Calculated properties

barium iron niobium oxide Ba$_2$FeNbO$_6$ (space group P4/mmm), neutral vacant O site (next to 2 Nb), 30-atom supercell / DFT (PBEsol) (remark: not the ground state) / average DOS within approximately ±0.4 eV of the Fermi level: 0.280 states/eV per atom / near-E$_F$ spin polarization: -43.66 % / total spin moment per cell: 11.46 Bohr magnetons / maximum local spin moment: 3.181 Bohr magnetons
In6N5P (space group P3m1), neutral N vacancy (site 4 of 5), 36-atom cell / DFT-LDA / average DOS within approximately ±0.4 eV of the Fermi level: 0.131 states/eV per atom
tantalum tungsten molybdenum sulfide TaWMoS$_6$ (space group P3m1), substitutional N impurity at the S site (site 4 of 6), on 1 of 24 sublattice sites / rVV10 / average DOS within approximately ±0.4 eV of the Fermi level: 0.283 states/eV per atom
hafnium zirconium nitride HfZr$_2$N$_3$ (space group P$\bar{3}$m1), substitutional Nb impurity at the Zr site (site 2 of 3), 25% Nb-doped / BLYP / average DOS within approximately ±0.4 eV of the Fermi level: 0.337 states/eV per atom
Y-Rh compound YRh$_5$ (space group P6/mmm) / rSCAN / average DOS within approximately ±0.4 eV of the Fermi level: 1.164 states/eV per atom
magnesium nickel phosphide Mg$_2$Ni$_3$P (space group R$\bar{3}$m), neutral vacant P site, 24-atom supercell / DFT (PBEsol) / average DOS within approximately ±0.4 eV of the Fermi level: 0.491 states/eV per atom
Hf3Mo2WN6 (space group P-62m) / r2SCAN meta-GGA / average DOS within approximately ±0.4 eV of the Fermi level: 0.440 states/eV per atom / enthalpy of mixing ΔH$_{mix}$ from the P$\bar{6}$m2 end members HfWN$_2$ and HfMoN$_2$: -1.504 meV per atom
niobium tungsten sulfide NbWS$_4$ (space group P$\bar{6}$m2), substitutional Sb impurity at the W site, on 1 of 4 sublattice sites / PBE+D3(BJ) (remark: doubtful) / average DOS within approximately ±0.4 eV of the Fermi level: 0.477 states/eV per atom
pyrite-type PtSb$_2$, substitutional Au impurity at the Pt site, on 1 of 8 sublattice sites / LAK / average DOS within approximately ±0.4 eV of the Fermi level: 0.205 states/eV per atom
pyrite-type AuSb$_2$, substitutional Bi impurity at the Sb site, on 1 of 16 sublattice sites / DFT (PBEsol) / average DOS within approximately ±0.4 eV of the Fermi level: 0.407 states/eV per atom
MgPtO2 (space group R-3m), neutral Pt-on-Mg antisite, 28-atom cell / DFT (PBEsol) / average DOS within approximately ±0.4 eV of the Fermi level: 0.634 states/eV per atom
Hf-Nb-Al compound HfNbAl$_6$ (space group C2/m), neutral Nb-on-Hf antisite, 48-atom supercell / r2SCAN meta-GGA / average DOS within approximately ±0.4 eV of the Fermi level: 0.233 states/eV per atom
cobalt ruthenium silicide Co$_3$RuSi$_8$ (space group Pm$\bar{3}$m) / RPBE / average DOS within approximately ±0.4 eV of the Fermi level: 0.451 states/eV per atom
Be5Pd (space group Cm), neutral C interstitial, under -0.5% of biaxial strain in the (110) plane, 36-atom cell / DFT (PBE) / average DOS within approximately ±0.4 eV of the Fermi level: 0.143 states/eV per atom
NbSe$_3$TeW (space group P3m1) / rev-vdW-DF2 / average DOS within approximately ±0.4 eV of the Fermi level: 0.497 states/eV per atom
ZrN (space group P63/mmc) / optB88-vdW / average DOS within approximately ±0.4 eV of the Fermi level: 0.275 states/eV per atom
TiVSi2 (space group Pmmm), W substituting for V, 25% W / LAK / average DOS within approximately ±0.4 eV of the Fermi level: 0.564 states/eV per atom
GeLaPt$_2$Si (space group P4/nmm) / PW91 / average DOS within approximately ±0.4 eV of the Fermi level: 0.518 states/eV per atom
LiTi2O4 (space group I41/amd), Fe substituting for Li, 1 in 4 / MS2 / average DOS within approximately ±0.4 eV of the Fermi level: 0.402 states/eV per atom / near-E$_F$ spin polarization: 15.45 % / total spin moment per cell: 6.541 Bohr magnetons / maximum local spin moment: 3.152 Bohr magnetons
SSeTi (space group P$\bar{3}$m1), substitutional Br impurity at the S site, on 1 of 8 sublattice sites / rev-vdW-DF2 (remark: doubtful) / average DOS within approximately ±0.4 eV of the Fermi level: 0.451 states/eV per atom
pyrite-type NiS$_2$ (space group Pa$\bar{3}$) / DFT (PBEsol) / average DOS within approximately ±0.4 eV of the Fermi level: 0.709 states/eV per atom
B$_3$CNb$_6$ (space group Amm2) / r2SCAN meta-GGA / average DOS within approximately ±0.4 eV of the Fermi level: 0.262 states/eV per atom / enthalpy of mixing ΔH$_{mix}$ from the P4/mbm end members Nb$_3$B$_2$ and Nb$_3$C$_2$: -13.08 meV per atom
AlAsGa$_2$InN$_3$ (space group Cm) / DFT-LDA / average DOS within approximately ±0.4 eV of the Fermi level: 0.083 states/eV per atom
GePdPtSi (space group Pm), neutral vacant Si site (next to 2 Pd and 4 Pt), 32-atom supercell / r2SCAN meta-GGA / average DOS within approximately ±0.4 eV of the Fermi level: 0.233 states/eV per atom